{"formula": "single Fe adatom at a close-packed step on the Ta(110) surface", "xc": "transition-state theory on r2SCAN+rVV10 with PBEsol's prefactor", "remark": "this method missed its lab check on barriers; the slab's magnetism may be an artefact", "rate per path of descending the step by a hop (25 °C) [s⁻¹]": 5e-09, "rate per path of descending the step by a hop (100 °C) [s⁻¹]": 8e-05, "rate per path of descending the step by a hop (250 °C) [s⁻¹]": 4.9, "rate per path of descending the step by a hop (400 °C) [s⁻¹]": 2200}
{"formula": "single Al adatom at a close-packed step on the W(110) surface", "xc": "transition-state theory on RPBE with r2SCAN+rVV10's prefactor", "remark": "the same calculation in r2SCAN+rVV10 missed its lab check on barriers", "rate per path of descending the step by a hop (25 °C) [s⁻¹]": 0.045, "rate per path of descending the step by a hop (100 °C) [s⁻¹]": 32, "rate per path of descending the step by a hop (250 °C) [s⁻¹]": 56000, "rate per path of descending the step by a hop (400 °C) [s⁻¹]": 3.5e+06}
{"formula": "single Mo adatom at a square-microfacet (A-type) step on the Al(111) surface", "xc": "transition-state theory on RPBE with r2SCAN+rVV10's prefactor", "remark": "the same calculation in r2SCAN+rVV10 missed its lab check on barriers; the adatom is metastable, as it's lower once it enters or rearranges the surface", "rate per path of descending the step by a hop (25 °C) [s⁻¹]": 0.00013, "rate per path of descending the step by a hop (100 °C) [s⁻¹]": 0.29, "rate per path of descending the step by a hop (250 °C) [s⁻¹]": 1900, "rate per path of descending the step by a hop (400 °C) [s⁻¹]": 250000}
{"formula": "single Hf adatom at a square-microfacet (A-type) step on the Ni(111) surface", "xc": "transition-state theory on r2SCAN+rVV10 with RPBE's prefactor", "remark": "this method missed its lab check on barriers", "rate per path of descending the step by a hop (25 °C) [s⁻¹]": 0.00013, "rate per path of descending the step by a hop (100 °C) [s⁻¹]": 0.19, "rate per path of descending the step by a hop (250 °C) [s⁻¹]": 800, "rate per path of descending the step by a hop (400 °C) [s⁻¹]": 81000}
{"formula": "a single Bi adatom at a close-packed step of Ag(100)", "xc": "transition-state theory on PBEsol with r2SCAN+rVV10's prefactor", "remark": "the same calculation in r2SCAN+rVV10 missed its lab check on barriers", "rate per path of descending the step by a hop (25 °C) [s⁻¹]": 1.1e-07, "rate per path of descending the step by a hop (100 °C) [s⁻¹]": 0.00079, "rate per path of descending the step by a hop (250 °C) [s⁻¹]": 20, "rate per path of descending the step by a hop (400 °C) [s⁻¹]": 5600}
{"formula": "single Bi adatom at a square-microfacet (A-type) step on the Rh(111) surface", "xc": "transition-state theory on PBEsol", "remark": "the same calculation in r2SCAN+rVV10 missed its lab check on barriers", "rate per path of descending the step by a hop (25 °C) [s⁻¹]": 950, "rate per path of descending the step by a hop (100 °C) [s⁻¹]": 65000, "rate per path of descending the step by a hop (250 °C) [s⁻¹]": 8e+06, "rate per path of descending the step by a hop (400 °C) [s⁻¹]": 1.1e+08}
{"formula": "a single Sb adatom at an A step (with a square microfacet) of Hf(0001)", "xc": "transition-state theory on PBEsol", "remark": "the same calculation in r2SCAN+rVV10 missed its lab check on barriers", "rate per path of descending the step by a hop (25 °C) [s⁻¹]": 0.022, "rate per path of descending the step by a hop (100 °C) [s⁻¹]": 13, "rate per path of descending the step by a hop (250 °C) [s⁻¹]": 19000, "rate per path of descending the step by a hop (400 °C) [s⁻¹]": 1.1e+06}
{"formula": "single Sn adatom at a square-microfacet (A-type) step on the Ru(0001) surface", "xc": "transition-state theory on r2SCAN+rVV10 with PBEsol's prefactor", "remark": "this method missed its lab check on barriers; the slab's magnetism may be an artefact", "rate per path of descending the step by a hop (25 °C) [s⁻¹]": 3.6e+06, "rate per path of descending the step by a hop (100 °C) [s⁻¹]": 4.6e+07, "rate per path of descending the step by a hop (250 °C) [s⁻¹]": 8.3e+08, "rate per path of descending the step by a hop (400 °C) [s⁻¹]": 4.1e+09}
{"formula": "a single Sb adatom at a B step (with a triangular microfacet) of Au(111)", "xc": "transition-state theory on r2SCAN+rVV10", "remark": "this method missed its lab check on barriers", "rate per path of descending the step by a hop (25 °C) [s⁻¹]": 3.5, "rate per path of descending the step by a hop (100 °C) [s⁻¹]": 870, "rate per path of descending the step by a hop (250 °C) [s⁻¹]": 460000, "rate per path of descending the step by a hop (400 °C) [s⁻¹]": 1.5e+07}
{"formula": "single Bi adatom at a close-packed step on the V(110) surface", "xc": "transition-state theory on PBEsol", "remark": "the same calculation in r2SCAN+rVV10 missed its lab check on barriers; the adatom is metastable, as it's lower once it enters or rearranges the surface", "rate per path of descending the step by a hop (25 °C) [s⁻¹]": 1.2e-05, "rate per path of descending the step by a hop (100 °C) [s⁻¹]": 0.032, "rate per path of descending the step by a hop (250 °C) [s⁻¹]": 270, "rate per path of descending the step by a hop (400 °C) [s⁻¹]": 40000}
{"formula": "single Bi atom adsorbed at the B step edge (triangular microfacet) of Cu(111)", "xc": "transition-state theory on PBEsol with r2SCAN+rVV10's prefactor", "remark": "the same calculation in r2SCAN+rVV10 missed its lab check on barriers", "rate per path of descending the step by a hop (25 °C) [s⁻¹]": 7.8, "rate per path of descending the step by a hop (100 °C) [s⁻¹]": 1200, "rate per path of descending the step by a hop (250 °C) [s⁻¹]": 390000, "rate per path of descending the step by a hop (400 °C) [s⁻¹]": 9.4e+06}
{"formula": "single Sb adatom at a square-microfacet (A-type) step on the Pt(111) surface", "xc": "transition-state theory on RPBE with PBEsol's prefactor", "remark": "the same calculation in r2SCAN+rVV10 missed its lab check on barriers", "rate per path of descending the step by a hop (25 °C) [s⁻¹]": 870, "rate per path of descending the step by a hop (100 °C) [s⁻¹]": 67000, "rate per path of descending the step by a hop (250 °C) [s⁻¹]": 9.5e+06, "rate per path of descending the step by a hop (400 °C) [s⁻¹]": 1.5e+08}
{"formula": "single Ni atom adsorbed at the B step edge (triangular microfacet) of Pd(111)", "xc": "transition-state theory on r2SCAN+rVV10 with PBEsol's prefactor", "remark": "this method missed its lab check on barriers; the slab's magnetism may be an artefact", "rate per path of descending the step by a hop (25 °C) [s⁻¹]": 0.28, "rate per path of descending the step by a hop (100 °C) [s⁻¹]": 120, "rate per path of descending the step by a hop (250 °C) [s⁻¹]": 110000, "rate per path of descending the step by a hop (400 °C) [s⁻¹]": 4.9e+06}
{"formula": "single Al atom adsorbed at the B step edge (triangular microfacet) of Mg(0001)", "xc": "transition-state theory on r2SCAN+rVV10", "remark": "this method missed its lab check on barriers; the adatom is metastable, as it's lower once it enters or rearranges the surface", "rate per path of descending the step by a hop (25 °C) [s⁻¹]": 510000, "rate per path of descending the step by a hop (100 °C) [s⁻¹]": 1e+07, "rate per path of descending the step by a hop (250 °C) [s⁻¹]": 3.2e+08, "rate per path of descending the step by a hop (400 °C) [s⁻¹]": 2.2e+09}
{"formula": "single Ta adatom at a close-packed step of fcc Co(100)", "xc": "transition-state theory on RPBE", "remark": "the same calculation in r2SCAN+rVV10 missed its lab check on barriers; the adatom is metastable, as it's lower once it enters or rearranges the surface", "rate per path of descending the step by a hop (25 °C) [s⁻¹]": 1.1e-12, "rate per path of descending the step by a hop (100 °C) [s⁻¹]": 7.9e-08, "rate per path of descending the step by a hop (250 °C) [s⁻¹]": 0.028, "rate per path of descending the step by a hop (400 °C) [s⁻¹]": 33}
{"formula": "single Ta adatom at a square-microfacet (A-type) step on the Re(0001) surface", "xc": "transition-state theory on r2SCAN+rVV10", "remark": "this method missed its lab check on barriers", "rate per path of descending the step by a hop (25 °C) [s⁻¹]": 4.2e-07, "rate per path of descending the step by a hop (100 °C) [s⁻¹]": 0.0024, "rate per path of descending the step by a hop (250 °C) [s⁻¹]": 47, "rate per path of descending the step by a hop (400 °C) [s⁻¹]": 11000}